At the HSE06 level, MgN2Ti [#59] shows a calculated minimum direct band gap of 1.813 eV. According to r2SCAN, Mg2GeSiSb4 [I-4] has a conduction-band effective mass of 0.38 m_e.